DFT results

Task: estimate the r2SCAN meta-GGA result for orthorhombic La₂Ni₂O₃N (space group Fmmm) (remark: doubtful: the cell and its end members may not have kept one structure).
Answer: LaNiO₂–LaNiN₂ mixing energy (P4/mmm endmembers as reference) -42.00 meV per atom